Simulation summary

KHI2 (I4/mcm) was studied in DFT-PBEsol (remark: doubtful), where its me* equals 0.29 m₀.

Sr4B2O6BrCl (P3m1) was studied in r²SCAN+D3(BJ)-ATM, where its me* equals 0.52 m₀.

YNbS4 (C2/c) was studied in DFT-r2SCAN, where its me* equals 0.43 m₀.

CsBiS2 (R-3m) was studied in TASK, where its me* equals 0.31 m₀.

Within DFT-PBEsol, Li2GaScO4 (I-4) is found to have a me* of 0.54 m₀.

TaNbBi2O10 (Amm2) was studied in DFT-r2SCAN, where its me* equals 0.94 m₀.

Within vdW-DF3-opt1, CaMgTl2I6 (Pm) is found to have a me* of 0.55 m₀.

KNa4CuO2Se (P4/mmm) was studied in DFT-PBEsol, where its me* equals 0.56 m₀.